Calculated properties

## BiY2O2 (space group I4/mmm), Cd_Y defect, doped with 25% cadmium
r2SCAN results
unit cell dimension a: 3.850 Å
c: 14.14 Å
ΔV_atom/V_atom: 3.813 %